{"compound": "Si5GeN8", "space_group": "Pm", "system": "+3% biaxial strain in the (001) plane, other dimensions held", "method": "GFN1-xTB (tight binding)", "electron band mass [m₀]": 0.97}
{"compound": "Si5Ge3", "space_group": "P-43m", "system": "at 2 GPa", "method": "GGA-PBEsol", "computed lowest direct band-gap energy E_dir [eV]": 0.337}